Computed values

Compound & Symmetry & Case & Theory & Remark & Surface energy [J/m2] \\
\hline
LaZr2Ir2 & I4/mmm & (100) face, t_film = 4.5 Å & BEEF-vdW & doubtful: it includes the strain energy of another functional's geometry & 1.46 \\
La3Bi2Te & P-3m1 & (11-20) face, t_film = 9.2 Å & MS0 & doubtful: it includes the strain energy of another functional's geometry & 0.86 \\
CoPt4Ni4 & I4/mmm & (100) face, t_film = 11.9 Å & r²SCAN & - & 2.19 \\
CrAl & Imma & (110) surface, 6.1 Å film & MACE-MPA-0 (machine-learned potential) & - & 1.99 \\
TaNiAl2 & P4/mmm & (110) surface, 10.0 Å film & r2SCAN+rVV10 & - & 2.26 \\
Zr4PtZn & C2/m & (100) face, t_film = 10.9 Å & GGA-PBEsol & - & 2.18 \\
Pd2Au3CuSn6 & C2/m & (110) face, t_film = 12.3 Å & HSE & doubtful: it includes the strain energy of another functional's geometry & 0.84 \\
Ti3Pd7 & C2/m & (100) face, t_film = 6.9 Å & r²SCAN & - & 1.99 \\
V4Mo3 & R-3m & (0001) surface, 12.4 Å film & GGA-PBEsol & - & 3.26 \\
TiIr2RhAl4 & R-3m & (11-20) face, t_film = 4.3 Å & HISS & not the ground state; doubtful: it includes the strain energy of another functional's geometry & 1.93 \\
AgSn4Sb5 & I4/mmm & (110) surface, 12.0 Å film & PET-OMat-S (machine-learned potential) & - & 0.19 \\
Ni5Ga4Al & P4/mmm & (101) face, t_film = 8.5 Å & GGA-PBEsol & - & 2.10 \\
Ag9Cu & P4/m & (110) face, t_film = 9.0 Å & BEEF-vdW & doubtful: it includes the strain energy of another functional's geometry & 0.89 \\
La3In2Ga2 & C2/m & (010) face, t_film = 10.4 Å & r2SCAN+SOC & - & 0.97 \\
In3Al2N2P3 & Imm2 & (100) face, t_film = 5.6 Å & GGA-PBEsol & - & 0.97 \\
AgAsO3 & C2/m & (110) face, t_film = 8.2 Å & LDA & - & 0.95 \\
Ag2Cu2In & R-3m & (10-11) surface, 10.0 Å film & PET-OMat-S (machine-learned potential) & - & 0.44 \\
GaAlSb2 & I-42d & (110) face, t_film = 4.3 Å & GGA-PBEsol & - & 0.51 \\
BaAgBi & P-6m2 & (11-20) surface, 9.7 Å film & vdW-DF2 & doubtful: it includes the strain energy of another functional's geometry & 0.55 \\
scheelite-type ScVO4 & I41/a & (001) surface, 7.9 Å film & r2SCAN+D3(BJ)-ATM & - & 0.86 \\
PdIn & C2/m & (100) face, t_film = 17.7 Å & GGA-PBEsol & - & 1.54 \\
RbLiCl2 & P4/nmm & (100) face, t_film = 9.4 Å & WC & doubtful: it includes the strain energy of another functional's geometry & 0.29 \\
LaBiTe & Pnma & (100) surface, 4.0 Å film & PET-OMAD-S (machine-learned potential) & - & 0.77 \\
MgBe2P2 & P-3m1 & (11-20) surface, 7.3 Å film & r²SCAN & - & 0.92 \\